Within r²SCAN+rVV10//rev-vdW-DF2, OBO adsorbed on Mo(110) (remark: the same calculation in rev-vdW-DF2 missed its lab check) is found to have a reaction energy to form it from the gases H2O, BH3 and H2 of -3.95 eV.
SiH2Cl_ads on ruthenium (0001) was studied in RPBE//rev-vdW-DF2 (remark: the same calculation in rev-vdW-DF2 missed its lab check; some starts fell apart, so it may be short-lived), where its reaction energy to form it from the gases SiH4, HCl and H2 equals -2.55 eV.
O_i in amorphous InGaZnO4 generated with a cooling rate of 3 K/ps (at a site where it rests at charge 0 as a peroxide ion, with O bonded to In at 2.19 Å, In at 2.22 Å, Zn at 2.26 Å, and O bonded to Ga at 2.10 Å, Zn at 2.11 Å, Fermi level at the conduction band minimum, against ½O2) was studied in HSE06 hybrid DFT (remark: a learned potential made the glass; not checked against measurements, and a related check on crystals missed; a single hole may be bound too weakly; one site in one model), where its defect formation energy E^f[X^q] for q = -1 equals 0.23 eV.